DFT results

hydroxylated α-Al2O3(0001), with 15.3 bridging OH per nm², reaction O-H* + Zr(MeCp)2Me(OMe) → O-Zr(MeCp)2(OMe)* + CH4 (first ligand exchange), 1.37 nm² cell; r2SCAN+rVV10; final length of the Zr-O bond formed in the reaction: 2.08 Å
OH-terminated amorphous HfO2 (6.7 OH nm⁻²), reaction O-ZrCl3* + H2O → O-ZrCl2(OH)* + HCl (co-reactant's ligand exchange; following O-H* + ZrCl4 → O-ZrCl3* + HCl; the grafted Zr is bonded to one O and one OH of the surface), periodic cell with a 1.19 nm² cross section; r2SCAN+rVV10 (remark: one patch of a glass that a learned potential made); final length of the Zr-O bond formed in the reaction: 1.93 Å